With ωB97X-D3(BJ), we obtain for the pre-reactive complex for gas-phase ligand exchange between WBr5 and Al(C2H5)3 to form W(C2H5)Br4 and Al(C2H5)2Br (2S+1 = 2) an aluminum–bromine distance for the bond that the reaction forms of 2.70 Å and a Mayer bond order (MBO) of the Al–Br bond created during the reaction of 0.30.